First-principles data

* low-density non-crystalline InGaZnO₄ (mass density 5.53 g/cm³), Zn atom (bonded to 5 O at 1.99 to 2.32 Å), quenched sample no. 1, free of defects: r2SCAN meta-GGA (remark: such values missed their lab check; a learned potential made the glass) ⁶⁷Zn C_Q 28.1 MHz, EFG asymmetry parameter η 0.03